N4TiW3 (space group P-6m2) by DFT-PBEsol -> resistivity at 300 K 27.1 μΩ cm
Al3NiPd2 (space group P4/mmm) by DFT-r2SCAN -> resistivity at 300 K 8.0 μΩ cm
Ti2RuCu (space group Fm-3m) by DFT-PBEsol -> resistivity at 300 K 28.1 μΩ cm
ordered BaIn0.5Ga1.5 (space group Cm) by DFT-PBEsol -> resistivity at 300 K 35.0 μΩ cm